First-principles data

Crystal & Symmetry & Case & Method & Remark & Result \\
\hline
divacancy on the selenium sublattice within a single atomic plane of free-standing puckered GeSe (monolayer) & - & - & dielectric-dependent range-separated hybrid r2SCAN & a charge is only barely stable & most stable charge with Fermi level in mid gap 0.00 e; highest stable charge 2 e; lowest stable charge -2 e \\
polar orthorhombic Hf$_{0.5}$Zr$_{0.5}$O$_2$ containing Si on 3.12% of cation sites and uncompensated V_O on 1.56% of O sites & - & stress-free, one quasi-random Zr16Hf15SiO63 cell, uniform polarization reversal with oxygen crossing the cation planes, through Pbcm & r2SCAN+rVV10 & this method missed its lab check; real films switch at far lower fields & intrinsic coercive field from the path's steepest slope (forward) 15.7 MV/cm; intrinsic coercive field from the path's steepest slope (backward) 15.1 MV/cm \\
Lu-substituted wurtzite Al$_{0.67}$Sc$_{0.33}$N (4.17% cation-site substitution) & - & stress-free, one quasi-random Al30Sc16Lu2N48 cell, lowest unconstrained path found for polarization reversal in 48 formula units & HSE06 on r2SCAN+rVV10 geometries & - & calculated band gap (at the transition state) 4.03 eV \\
the reaction COOH* → CO* + OH* on Al-terminated Al3Ta(110) & - & - & r2SCAN+rVV10//rev-vdW-DF2 & not checked against measurements & reaction energy (each species adsorbed separately) -0.83 eV \\
alpha-quartz SiO$_2$ & P3$_2$21, #154 & $\mathrm{Sb_{Si}}$, charge 0, spin 1/2, about C1 symmetry, nucleus: O with 1 Si at 1.63 Å and 1 Sb at 1.99 Å, 1.99 Å from the atom with the most spin & DFT-HSE06 & the sign means little, as η is near 1 & quadrupole coupling eQVzz/h of ¹⁷O 4.83 MHz; field-gradient asymmetry η 0.99 \\
MoO$_2$I$_2$ + HCl → MoO(OH)ClI$_2$ (addition, gas phase) & - & - & transition-state theory with Eckart tunneling on PW6B95-D3(BJ)//ωB97X-D3(BJ) & not checked against measurements; part of the path wasn't followed, so the barrier may be higher; may be far slower at low pressure & log10 of the rate constant in cm³ molecule⁻¹ s⁻¹ (100 °C, high-pressure limit) -20.9; log10 of the rate constant in cm³ molecule⁻¹ s⁻¹ (200 °C, high-pressure limit) -19.4; log10 of the rate constant in cm³ molecule⁻¹ s⁻¹ (300 °C, high-pressure limit) -18.4; log10 of the rate constant in cm³ molecule⁻¹ s⁻¹ (400 °C, high-pressure limit) -17.6 \\
bare, unpassivated (110) NiAl & - & Cl atom (bonded to Ni and 2 Al of the surface; one of 2 alike) of reacted Cl2 (split into 2 × Cl (on Al and Ni)), coverage 1.08 per nm² & r2SCAN ΔSCF on r2SCAN+rVV10 geometries & not checked against measurements; other products may be lower & core-level Cl 2p3/2 binding-energy shift (relative to Cl bonded to Cl in gaseous Cl2, after adding the adsorbate-free surface's work function) -4.34 eV; initial-state part of the Cl 2p3/2 shift (relative to Cl bonded to Cl in gaseous Cl2, after adding the adsorbate-free surface's work function) -0.68 eV; final-state (screening) part of the Cl 2p3/2 shift (relative to Cl bonded to Cl in gaseous Cl2, after adding the adsorbate-free surface's work function) -3.66 eV \\
polar orthorhombic (Pca21) HfO2 with Er on 6.25% of the cation sites and compensating vacancies on 1.56% of the O sites & - & stress-free, one quasi-random Hf30Er2O63 cell, single domain, axis 1 the long one and 3 along the polarization as counted from fluorite & DFT (LDA) & not checked against measurements & elastic constant C44 90 GPa; elastic constant C55 90 GPa; elastic constant C66 128 GPa \\
Sb-substituted SiGe (F-43m, 1.56% Sb occupancy on the Si site, 3.7×10²⁰ cm⁻³) & - & ordered alloy, periodic array of neutral dopants, at the undoped r2SCAN lattice, no spin-orbit coupling & DFT-r2SCAN & not checked against measurements & Fermi level above the conduction band edge (undoped host with as many electrons in rigid bands) 0.150 eV; density of states at the Fermi level (undoped host with as many electrons in rigid bands) 3.7e+21 per eV per cm³ \\
MeOH adsorbed on Si(110), with one H on each top Si atom & - & coverage 0.80 per nm², intact & r2SCAN+rVV10 & - & net Bader charge on the adsorbate -0.01 e; vacuum level shift on adsorption -0.10 eV \\
adsorbed TiCl$_4$ on clean anatase-TiO$_2$(001) & - & coverage 0.78 per nm², reacted: split into TiCl2 (on O) and 2 × Cl (on Ti), 2 Ti-Cl bonds opened & ωB97M-V//r2SCAN+rVV10 & not checked against measurements; the real surface's reconstruction is left out; other products may be lower & reactive adsorption energy from the gas (negative if exothermic) -3.99 eV \\
bixbyite In$_2$O$_3$ & Ia$\bar{3}$, #206 & $\mathrm{O_{i}}$, net spin 0 μB at charge +2 and 1 μB at charge +1, in a metastable form at charge +2 & DD-r2SCAN & - & mass-weighted displacement ΔQ between the charge states (+2/+1) 6.44 amu^½ Å; largest displacement of an atom between the charge states (+2/+1) 0.97 Å \\